Bi<sub>2</sub>Mg<sub>2</sub>Eu (space group P-3m1) by GGA-PBEsol => density of states N(E) averaged over approximately E<sub>F</sub> ± 0.2 eV 0.853 states/eV per atom, spin polarization around the Fermi energy 98.27 %, max. atomic spin moment m<sub>s</sub> 6.635 μB
ordered Sn<sub>0.1</sub>Ge<sub>0.6</sub>Si<sub>0.3</sub> (space group Cm), substitutional phosphorus on the silicon site (site 1 of 3), 1 in 9 by GGA-PBEsol => lattice parameter a 13.27 Å, b-axis lattice constant 4.049 Å, c 9.828 Å, average nearest-neighbor distance at the 4-coordinate dopant site 2.387 Å, change in average atomic volume 0.090 %
(010) orthorhombic cadmium stannate surface, 5.0 Å film by HSE06@PBE => computed lowest direct bandgap 2.229 eV
Ga<sub>2</sub>InP<sub>2</sub>As, slab model of the (100) surface, about 8 Å thick (on the ordered crystal's own axes) by GGA-PBE => CBM depth below vacuum 3.87 eV